Simulation summary

Calculations on Ni₂Mo₃Nb₄ [P3̄m1] (-2.25% uniaxial strain along [1-100], other dimensions held) with HISS yield a density of electronic states g(E) within roughly 0.2 eV on either side of the Fermi level of 0.569 states/eV per atom, a strain energy of 9.046 meV/atom and a σ (uniaxial, tension positive) of -8.506 GPa.

With DFT (r2SCAN), we obtain for AgCa [Pm3̄m] a density of electronic states g(E) within roughly 0.2 eV on either side of the Fermi level of 0.737 states/eV per atom, a Fermi velocity averaged over the Fermi surface of 6.468 10⁵ m/s, a Hill-averaged shear modulus GH of 17.05 GPa, a Hill-averaged Young's modulus of 44.84 GPa, a C11 of 59.57 GPa and a C12 of 30.90 GPa.

With HSEsol, we obtain for Nb₃Ta₂ [I4/mmm] a density of electronic states g(E) within roughly 0.2 eV on either side of the Fermi level of 1.124 states/eV per atom.

Calculations on Ni₃Pt₅ [R3̄m] with BEEF-vdW (remark: doubtful) yield a density of electronic states g(E) within roughly 0.2 eV on either side of the Fermi level of 1.478 states/eV per atom.